Calculations on NbSb₂ (C2/m) (-2.4% biaxial strain in the (010) plane) with r2SCAN yield a longest Sb bond length in the first coordination shell of 3.025 Å and an ε_zz (z normal to the (010) plane) of 1.959 %.

Calculations on PbAl₂HfO₆ (R32) with MACE-MPA-0+D3(BJ) (machine-learned potential) yield a lowest Γ-point phonon frequency excluding acoustic modes (imaginary reported as negative) of -223.5 1/cm.